According to DFT-r2SCAN, CuGa2AsS2 (space group I-4m2, no. 119) (+1% [100] uniaxial strain) has a lowest optical phonon at the zone centre (negative if imaginary) of 72.65 cm⁻¹.
At the r2SCAN+rVV10 level, W2Mo2Te5SSe2 (space group Pm) shows a volume of 23.5 Å³ per atom.